- one Li atom on free-standing pristine graphene, at 2% biaxial tension, at the transition state for passing through: r2SCAN+rVV10 (remark: the spin state depends on the k-mesh) Hirshfeld moment on Li 0.00 μB, total spin moment of the cell 0.0 μB